Simulation summary

Compound  Symmetry  Functional  Electron effective mass m* [m_0]
ZnVO3  Pnma  r2SCAN+U  1.10
K₃ScIn₂O₆  C2/m, #12  r²SCAN  0.39
MnUO₄  Cmmm, #65  r2SCAN+U  9.80
C₄H₆MnO₆  P2₁2₁2₁, #19  r2SCAN+U+rVV10  14.00
CaZn3F8  Cm  r²SCAN  0.53
NaLi2PbF8  P2/m  r²SCAN  4.20
C₁₄H₁₂MnN₆O₆  P2₁/c, #14  r2SCAN+rVV10  4.50
C₁₁H₁₆ClN₃O₆S₂  P1̄, #2  r2SCAN+rVV10  35.00
Mg₅Al(OH)₁₃·4H₂O  P1, #1  r2SCAN+rVV10  1.00
LaCrO₄(OH)  P2₁/c, #14  r²SCAN  3.70
RbK(OH)Cl  P2₁/m, #11  r²SCAN  0.46
AgInHfS₃  Cmcm, #63  r²SCAN  0.49
K₃AgCr₂O₈  P3̄m1, #164  r²SCAN  7.80
BaIrSbO6  P312  r²SCAN  30.00
Cs₃CdI₅  Pnma, #62  r2SCAN+rVV10  0.52
CrSnO₄  P2₁/c, #14  r2SCAN+U  2.00
C₃₈H₃₀Cl₂O₂P₂Ru  P1̄, #2  r2SCAN+rVV10  11.00
BaAl4Se7  Pmn21  r2SCAN+rVV10  0.44
NaW₆CCl₁₈  P1, #1  r2SCAN+U+rVV10  17.00
Cs3GeF7  P4/mbm  r²SCAN  0.57
NaBr₃  Pnma, #62  r2SCAN+rVV10  5.20
paramontroseite VO₂  -  r2SCAN+U  3.00
CsMgH3  Pmmn  r²SCAN  0.56
CeSb3S6  P21/m  r2SCAN+rVV10  0.59
CsLi7(P2O7)2  P-1  r²SCAN  0.62
NaBa₄Bi₃O₁₂  Im3̄m, #229  r²SCAN  0.34
Cs₃BiSe₃  P2₁3, #198  r2SCAN+rVV10  3.00
Rb₄ZnSb₂  R3̄m, #166  r2SCAN+rVV10  0.26
ordered TlI₀.₂Br₀.₈  I4/mmm, #139  r2SCAN+rVV10  0.39
CsPbVBr6  C2  r2SCAN+U+rVV10  17.00
Ag2MgBr4  I-42m  r2SCAN+rVV10  0.32
TlAg₂RhCl₈  P2/m, #10  r2SCAN+rVV10  0.84